Calculated properties

Task: estimate the rev-vdW-DF2 result for substitutional Ni at the Rh site 2.3 Å below the Al/Rh-terminated RhAl(110) surface (remark: this method missed its lab check on pure metals).
Answer: substitutional formation energy referenced to ferromagnetic solid Ni and to solid Rh 0.88 eV and segregation energy ΔE_seg referenced to a like site 4.3 Å beneath the surface (negative values favour this site) -0.20 eV

Q: What does BEEF-vdW on rescaled rev-vdW-DF2 geometries give for Al-terminated Al₃Ti(110) with one Al atom in the surface plane replaced by Cl (Cl relaxes off the site) (remark: the same calculation in rev-vdW-DF2 missed its lab check on pure metals)?
A: The substitution energy of Cl for Al (Cl referenced to gas-phase HCl minus ½ H₂, Al to solid Al) is -0.41 eV and the segregation energy ΔE_seg referenced to a like site 5.4 Å beneath the surface (negative values favour this site) is -2.91 eV.

Task: estimate the BEEF-vdW on rescaled rev-vdW-DF2 geometries result for F in place of one Ti atom 1.1 Å below the Si/Ti-terminated Ti5Si3(0001) surface (F relaxes off the site) (remark: the same calculation in rev-vdW-DF2 missed its lab check on pure metals; a whole plane shifted sideways, so it may depend on the slab's size; metastable, as the impurity lies over 1 eV lower away from the site).
Answer: substitution energy of F for Ti (F referenced to gas-phase HF minus ½ H₂, Ti to solid Ti) 1.44 eV and segregation energy ΔE_seg referenced to a like site 3.8 Å beneath the surface (negative values favour this site) -2.20 eV

Q: What does rev-vdW-DF2 give for Mg substituting for one Si atom at a depth of 1.9 Å in Si-terminated NbSi₂(10-12) (remark: this method missed its lab check on pure metals)?
A: The ΔE_sub (Mg from Mg(s), Si to Si(s)) is 1.95 eV and the segregation energy ΔE_seg referenced to a like site 4.1 Å beneath the surface (negative values favour this site) is 0.38 eV.

Task: estimate the rev-vdW-DF2 result for Al/Co-terminated CoAl(110) with one outermost Al atom replaced by Zn (remark: this method missed its lab check on pure metals).
Answer: ΔE_sub (Zn from Zn(s), Al to Al(s)) 0.97 eV and segregation energy ΔE_seg referenced to a like site 4.1 Å beneath the surface (negative values favour this site) -0.24 eV

Task: estimate the RPBE on rescaled rev-vdW-DF2 geometries result for Ge in place of one Ir atom in the top plane of the Ir(100) surface (remark: the same calculation in rev-vdW-DF2 missed its lab check on pure metals; the real surface reconstructs, unlike this one).
Answer: ΔE_sub (Ge from Ge(s), Ir to Ir(s)) -1.06 eV and segregation energy ΔE_seg referenced to a like site 3.8 Å beneath the surface (negative values favour this site) -1.60 eV

Task: estimate the r²SCAN+rVV10 on rescaled rev-vdW-DF2 geometries result for a single substitutional Hf impurity in the surface plane of Cu(100) (remark: the same calculation in rev-vdW-DF2 missed its lab check on pure metals).
Answer: ΔE_sub (Hf from Hf(s), Cu to Cu(s)) 0.42 eV and segregation energy ΔE_seg referenced to a like site 5.4 Å beneath the surface (negative values favour this site) 0.13 eV

Task: estimate the r²SCAN+rVV10 on rescaled rev-vdW-DF2 geometries result for Ni in place of one Ru atom 0.8 Å below the stepped Ru(10-15) surface (remark: the same calculation in rev-vdW-DF2 missed its lab check on pure metals).
Answer: substitutional formation energy referenced to ferromagnetic solid Ni and to solid Ru 0.12 eV and segregation energy ΔE_seg referenced to a like site 3.9 Å beneath the surface (negative values favour this site) -0.31 eV

Q: What does RPBE on rescaled rev-vdW-DF2 geometries give for the NiAl(110) surface (Al/Ni-terminated) containing one Ni_Al defect at a depth of 4.2 Å (remark: the same calculation in rev-vdW-DF2 missed its lab check on pure metals)?
A: The substitutional formation energy referenced to ferromagnetic solid Ni and to solid Al is 1.05 eV.

Task: estimate the rev-vdW-DF2 result for N in place of one Ni atom in the top plane of the ferromagnetic Ni(111) surface (N relaxes off the site) (remark: this method missed its lab check on pure metals; metastable, as the impurity lies lower away from the site).
Answer: formation energy of substitutional N on the Ni site relative to NH₃(g) − 3/2 H₂(g) and ferromagnetic Ni(s) 1.75 eV and segregation energy ΔE_seg referenced to a like site 4.0 Å beneath the surface (negative values favour this site) -0.87 eV

Q: What does RPBE on r²SCAN geometries give for Pt substituting for Ta in amorphous TaN (mean over sites) (remark: not checked against measurements; a learned potential made the glass)?
A: The site-substitution energy against elemental bulk Pt and Ta is 2.46 eV.

Q: What does BEEF-vdW on rescaled rev-vdW-DF2 geometries give for Sb substituting for one Si atom at a depth of 4.6 Å in Si-terminated NiSi₂(111) (remark: the same calculation in rev-vdW-DF2 missed its lab check on pure metals)?
A: The reaction energy of Sb-for-Si substitution by SbH₃ gas, with 3/2 H₂(g) and solid Si as by-products is 0.41 eV.

Q: What does RPBE on rescaled rev-vdW-DF2 geometries give for S_Ru in RuSi(110) (CsCl type, Ru/Si termination, depth 2.2 Å) (remark: the same calculation in rev-vdW-DF2 missed its lab check on pure metals; metastable, as the impurity lies over 1 eV lower away from the site)?
A: The S-for-Ru substitutional energy with μ(S) = E(H₂S, gas) − E(H₂, gas) and μ(Ru) = E(solid Ru) per atom is 4.30 eV and the segregation energy ΔE_seg referenced to a like site 4.2 Å beneath the surface (negative values favour this site) is -0.28 eV.

Q: What does rev-vdW-DF2 give for one substitutional aluminum atom on the titanium sublattice 0.6 Å beneath the Si/Ti-terminated (131) facet of TiSi₂ in the C54 structure (axes a < b < c) (remark: this method missed its lab check on pure metals)?
A: The ΔE_sub (Al from Al(s), Ti to Ti(s)) is 2.00 eV and the segregation energy ΔE_seg referenced to a like site 4.6 Å beneath the surface (negative values favour this site) is -0.69 eV.

Q: What does r²SCAN+rVV10 on rescaled rev-vdW-DF2 geometries give for the P_W defect 4.4 Å below the W(110) surface (remark: the same calculation in rev-vdW-DF2 missed its lab check on pure metals)?
A: The reaction energy of P-for-W substitution by PH₃ gas, with 3/2 H₂(g) and solid W as by-products is 1.35 eV.

Q: What does BEEF-vdW on rescaled rev-vdW-DF2 geometries give for I in place of one Rh atom 5.2 Å below the Rh(110) surface (remark: the same calculation in rev-vdW-DF2 missed its lab check on pure metals)?
A: The substitution energy of I for Rh (I referenced to gas-phase HI minus ½ H₂, Rh to solid Rh) is 2.20 eV.

Q: What does BEEF-vdW on rescaled rev-vdW-DF2 geometries give for substitutional Sn at the Si site 3.8 Å below the Co/Si-terminated CoSi₂(110) surface (remark: the same calculation in rev-vdW-DF2 missed its lab check on pure metals)?
A: The energy change on replacing one silicon atom with tin (source: solid α-tin, sink: solid silicon) is 1.72 eV.

Q: What does RPBE on rescaled rev-vdW-DF2 geometries give for a single substitutional W impurity in the surface plane of Mo(100) (remark: the same calculation in rev-vdW-DF2 missed its lab check on pure metals; a whole plane shifted sideways, so it may depend on the slab's size)?
A: The ΔE_sub (W from W(s), Mo to Mo(s)) is 0.40 eV and the segregation energy ΔE_seg referenced to a like site 4.6 Å beneath the surface (negative values favour this site) is 0.38 eV.

Q: What does r²SCAN+rVV10 on rescaled rev-vdW-DF2 geometries give for H in place of one Si atom in the top plane of the Co/Si-terminated CoSi(100) surface (H sits at the side of the vacancy, whose formation is included) (remark: the same calculation in rev-vdW-DF2 missed its lab check on pure metals; the slab may have a lower magnetic state; the clean slab may be magnetic; run without spin, though it may be magnetic)?
A: The substitution energy (H taken from gaseous ½ H2, Si returned to solid Si) is 1.78 eV.

Q: What does rev-vdW-DF2 give for the Ru_Al defect 2.7 Å beneath the Al-terminated (110) surface of γ-TiAl (indices of the four-atom cell) (remark: this method missed its lab check on pure metals)?
A: The ΔE_sub (Ru from Ru(s), Al to Al(s)) is -0.16 eV and the segregation energy ΔE_seg referenced to a like site 5.5 Å beneath the surface (negative values favour this site) is 0.02 eV.

Task: estimate the PBEsol on r²SCAN geometries result for Li substituting for Ta in amorphous Ru₅₀Ta₅₀ (mean over sites) (remark: not checked against measurements; a learned potential made the glass; only 2 sites gave a value).
Answer: site-substitution energy against elemental bulk Li and Ta 1.16 eV

Q: What does BEEF-vdW on rescaled rev-vdW-DF2 geometries give for Al/Ir-terminated IrAl(110) with one Al atom 4.4 Å below the surface replaced by I (remark: the same calculation in rev-vdW-DF2 missed its lab check on pure metals)?
A: The substitution energy of I for Al (I referenced to gas-phase HI minus ½ H₂, Al to solid Al) is 7.37 eV.

Task: estimate the rev-vdW-DF2 result for a single Sn-for-Si substitution 3.1 Å beneath the terminating Ni layer of δ-Ni₂Si(100) (axes b < a < c) (remark: this method missed its lab check on pure metals; the clean slab may be magnetic).
Answer: energy change on replacing one silicon atom with tin (source: solid α-tin, sink: solid silicon) 1.73 eV

Task: estimate the RPBE on rescaled rev-vdW-DF2 geometries result for bromine substituting for a single rhodium atom 3.3 Å beneath the silicon-terminated (011) surface of RhSi in the MnP structure (axes b < a < c) (remark: the same calculation in rev-vdW-DF2 missed its lab check on pure metals; a whole plane shifted sideways, so it may depend on the slab's size; metastable, as a structure with a displaced host atom lies lower).
Answer: substitution energy of Br for Rh (Br referenced to gas-phase HBr minus ½ H₂, Rh to solid Rh) 5.25 eV

Q: What does RPBE on rescaled rev-vdW-DF2 geometries give for B in place of one Ti atom 0.2 Å below the TiN(100) surface (B relaxes off the site) (remark: the same calculation in rev-vdW-DF2 missed its lab check on pure metals; run without spin, though it may be magnetic)?
A: The reaction energy of B-for-Ti substitution by BH₃ gas, with 3/2 H₂(g) and solid Ti as by-products is 2.71 eV.

Q: What does r²SCAN+rVV10 on rescaled rev-vdW-DF2 geometries give for Si in place of one Mo atom 4.6 Å below the Mo/Si-terminated tetragonal MoSi2(110) surface (remark: the same calculation in rev-vdW-DF2 missed its lab check on pure metals)?
A: The ΔE_sub (Si from Si(s), Mo to Mo(s)) is 5.05 eV.

Q: What does rev-vdW-DF2 give for Ni/Si-terminated NiSi(111) with one Ni atom 1.7 Å below the surface replaced by Ag (axes b < a < c) (remark: this method missed its lab check on pure metals; metastable, as the impurity lies lower away from the site)?
A: The reaction energy for substituting Ag for Ni, consuming solid Ag and forming ferromagnetic solid Ni is 2.03 eV and the segregation energy ΔE_seg referenced to a like site 4.0 Å beneath the surface (negative values favour this site) is -0.28 eV.

Task: estimate the rev-vdW-DF2 result for a single substitutional Ti impurity in the surface plane of Pd(100) (remark: this method missed its lab check on pure metals).
Answer: ΔE_sub (Ti from Ti(s), Pd to Pd(s)) -2.63 eV and segregation energy ΔE_seg referenced to a like site 3.9 Å beneath the surface (negative values favour this site) 0.73 eV

Q: What does r²SCAN+rVV10 on rescaled rev-vdW-DF2 geometries give for Si/Ti-terminated TiSi(210) with one Si atom 3.4 Å below the surface replaced by N (axes b < c < a, N relaxes off the site) (remark: the same calculation in rev-vdW-DF2 missed its lab check on pure metals)?
A: The reaction energy of N-for-Si substitution by NH₃ gas, with 3/2 H₂(g) and solid Si as by-products is 1.16 eV and the segregation energy ΔE_seg referenced to a like site 5.0 Å beneath the surface (negative values favour this site) is -0.38 eV.

Q: What does BEEF-vdW on rescaled rev-vdW-DF2 geometries give for O substituting for one W atom at a depth of 1.2 Å in Si-terminated tetragonal WSi₂(112) (O relaxes off the site) (remark: the same calculation in rev-vdW-DF2 missed its lab check on pure metals; metastable, as the impurity lies lower away from the site)?
A: The O-for-W substitutional energy with μ(O) = E(H₂O, gas) − E(H₂, gas) and μ(W) = E(solid W) per atom is 1.81 eV and the segregation energy ΔE_seg referenced to a like site 5.1 Å beneath the surface (negative values favour this site) is -1.69 eV.

Q: What does RPBE on rescaled rev-vdW-DF2 geometries give for a single Al-for-Si substitution 0.4 Å under the terminating Sc plane of ScSi(010) (axes c < a < b) (remark: the same calculation in rev-vdW-DF2 missed its lab check on pure metals; run without spin, though it may be magnetic)?
A: The ΔE_sub (Al from Al(s), Si to Si(s)) is 0.58 eV.

Task: estimate the r²SCAN+rVV10 on rescaled rev-vdW-DF2 geometries result for I substituting for one Si atom at a depth of 3.2 Å in Si-terminated Mo₃Si(110) (remark: the same calculation in rev-vdW-DF2 missed its lab check on pure metals).
Answer: substitution energy of I for Si (I referenced to gas-phase HI minus ½ H₂, Si to solid Si) 5.07 eV